When AgBiSn3Te5 in R3m, #160 is calculated with r2SCAN+rVV10, the net magnetization is 0.00 μ_B/atom.
When Cs3AuI2 in I4/mmm, #139 is calculated with r2SCAN+rVV10, the net magnetization is 0.00 μ_B/atom.
We ran r2SCAN+rVV10 on ordered IrTe1.75Se0.25 in P3m1, #156 and found that its net magnetization is 0.00 μ_B/atom.
When SiICl in P2_1/m, #11 is calculated with HSE06+D3, the net magnetization is 0.00 μ_B/atom.
We ran r2SCAN on BaMg3SiN4 in I4_1/a, #88 and found that its net magnetization is 0.00 μ_B/atom.
We ran r2SCAN+rVV10 on ordered K0.5Na0.5GaSe2 in I422, #97 and found that its net magnetization is 0.00 μ_B/atom.
When Tl2Te2Se in Pnma, #62 is calculated with r2SCAN, the net magnetization is 0.00 μ_B/atom.
We ran r2SCAN on Sc4Sn2Ge in I-42d and found that its net magnetization is 0.00 μ_B/atom.
We ran r2SCAN+rVV10 on Sr7Tl6Br2 in I4/mmm, #139 and found that its net magnetization is 0.00 μ_B/atom.
When SrMgZn4P4 in P2/m, #10 is calculated with r2SCAN, the net magnetization is 0.00 μ_B/atom.
When AgCrGeS4 in P2/m is calculated with r2SCAN, the net magnetization is 0.00 μ_B/atom.
We ran PBEsol on CaTc2P2 in I4/mmm, #139 and found that its net magnetization is 0.00 μ_B/atom.